With MACE-MPA-0+D3(BJ) (machine-learned potential), we obtain for Ca2AlBiO6 in P21/c, #14 a shear modulus (Hill average) of 74.73 GPa, a Young's modulus (Hill average) of 192.3 GPa, a Poisson's ratio (Hill average) of 0.287, a longitudinal speed of sound in a polycrystal of 6.608 km/s, a transverse speed of sound in a polycrystal of 3.614 km/s and an elastic Debye temperature of 524.6 K.

With DFT (r2SCAN), we obtain for Sc-site Zr (Zr_{Sc}) (site 2 of 2) in ordered Sc0.4Ga0.4Al0.2N in R3m, #160 (1 of 8 replaced) a substitution energy of 1.41 eV.